MACE-MPA-0+D3(BJ) (machine-learned potential) run on monoclinic Zn2SO4 (space group P2/c, No. 13) (remark: without LO-TO splitting) finished: highest-frequency Γ mode without LO–TO splitting = 1057 cm-1
CHGNet 0.3.0 (machine-learned potential) run on AlB2-type YB2 (space group P6/mmm, No. 191) (remark: without LO-TO splitting) finished: highest-frequency Γ mode without LO–TO splitting = 423 cm-1
PET-OMat-S (machine-learned potential) run on cubic TiMoRe2 (space group Fm-3m, No. 225), -3% biaxial strain in the (110) plane, other dimensions held (remark: without LO-TO splitting) finished: highest-frequency Γ mode without LO–TO splitting = 314 cm-1
DFT (PBE) run on In2GaAlO6 (space group P-6m2), +2% biaxial strain in the (0001) plane (remark: without LO-TO splitting) finished: highest-frequency Γ mode without LO–TO splitting = 707 cm-1